Computed values

Within PBE, cubic InGe [Pm-3m] is found to have a near-Fermi-level density of states (DOS, window half-width ≈ 0.2 eV) of 0.506 states/eV per atom and an average electron speed at the Fermi level of 12.02 10⁵ m/s.
orthorhombic Hg₄PbSiP₄ [Amm2] (pressure: 2 GPa) was studied in PBEsol (remark: doubtful), where its near-Fermi-level density of states (DOS, window half-width ≈ 0.2 eV) equals 0.258 states/eV per atom.
rhombohedral InGaSe₂Te [R3m] was studied in PBE+D3(BJ), where its near-Fermi-level density of states (DOS, window half-width ≈ 0.2 eV) equals 0.264 states/eV per atom.
Within PBEsol, Mg2Pb [Fm-3m] (-1% uniaxial strain along [110]) is found to have a near-Fermi-level density of states (DOS, window half-width ≈ 0.2 eV) of 0.099 states/eV per atom, a ΔE vs. the undeformed cell of 0.467 meV atom⁻¹ and a uniaxial stress σ (positive in tension) of -0.578 GPa.
trigonal Sn₃SiGe₄ [P3m1] (+2% axial strain in the [0001] direction) was studied in PBE, where its near-Fermi-level density of states (DOS, window half-width ≈ 0.2 eV) equals 0.197 states/eV per atom, its ΔE vs. the undeformed cell equals 2.923 meV atom⁻¹ and its uniaxial stress σ (positive in tension) equals 1.829 GPa.
monoclinic TaNb₄N₅ [C2/m] was studied in optB88-vdW, where its near-Fermi-level density of states (DOS, window half-width ≈ 0.2 eV) equals 0.405 states/eV per atom.
Within PBEsol, rhombohedral TlFeO₃ [R-3c] (-3% (10-10) biaxial strain) is found to have a near-Fermi-level density of states (DOS, window half-width ≈ 0.2 eV) of 0.471 states/eV per atom, a spin polarization around the Fermi energy of -48.27 % and a largest atomic spin magnetic moment of 2.713 μ_B.
rhombohedral Zr₂CO [R-3m] (pressure: 7.5 GPa) was studied in PBEsol, where its near-Fermi-level density of states (DOS, window half-width ≈ 0.2 eV) equals 0.286 states/eV per atom and its average electron speed at the Fermi level equals 7.147 10⁵ m/s.
Within LDA, orthorhombic TiNbGa₂ [Pmmm] (-2.25% (001) biaxial strain) is found to have a near-Fermi-level density of states (DOS, window half-width ≈ 0.2 eV) of 0.458 states/eV per atom, an average electron speed at the Fermi level of 5.056 10⁵ m/s, a ΔE vs. the undeformed cell of 15.15 meV atom⁻¹ and an average in-plane normal stress (+ tensile, − compressive) of -6.737 GPa.
tetragonal TiNiSi₂ [P4/mmm] was studied in r2SCAN, where its near-Fermi-level density of states (DOS, window half-width ≈ 0.2 eV) equals 0.446 states/eV per atom and its average electron speed at the Fermi level equals 4.584 10⁵ m/s.
hexagonal CuNi [P-6m2] (constrained to the PdNi lattice) was studied in PBEsol (remark: doubtful), where its near-Fermi-level density of states (DOS, window half-width ≈ 0.2 eV) equals 1.066 states/eV per atom, its spin polarization around the Fermi energy equals -30.14 % and its bare c-axis plasma frequency ωp,c equals 3.752 eV.
tetragonal LaRhGe₃ [I4mm] was studied in BLYP, where its near-Fermi-level density of states (DOS, window half-width ≈ 0.2 eV) equals 0.344 states/eV per atom.
monoclinic Ga₄S₃Se₃ [P2/m] was studied in r2SCAN+D3(BJ) (remark: doubtful), where its near-Fermi-level density of states (DOS, window half-width ≈ 0.2 eV) equals 0.049 states/eV per atom.
orthorhombic VWN₂ [Amm2] (+3% axial strain in the [001] direction) was studied in PBE, where its near-Fermi-level density of states (DOS, window half-width ≈ 0.2 eV) equals 0.512 states/eV per atom.
tetragonal Bi₂FeScO₆ [P4/mmm] was studied in PBEsol, where its near-Fermi-level density of states (DOS, window half-width ≈ 0.2 eV) equals 0.500 states/eV per atom, its spin polarization around the Fermi energy equals -77.01 % and its largest atomic spin magnetic moment equals 2.297 μ_B.
Within PBE, hexagonal TaVC₂ [P-6m2] is found to have a near-Fermi-level density of states (DOS, window half-width ≈ 0.2 eV) of 0.468 states/eV per atom.